C on O's site next to interstitial H in monoclinic HfO2 (P21/c) (on the O site with 3 Hf neighbours at a mean 2.08 Å, net spin 1 μB at charge +2 and 0 μB at charge +1) was studied in DD-r2SCAN (remark: it has rearranged away from the named sites; one charge is never the lowest (negative U)), where its ΔQ (+2/+1) equals 2.41 amu^½ Å and its largest atom displacement on changing charge state, +2/+1 equals 0.23 Å.